First-principles data

Crystal, Space group, Method, Mean atomic volume [Å³/atom]
MoN2Zn, P63/mmc, DFT-r2SCAN, 9.9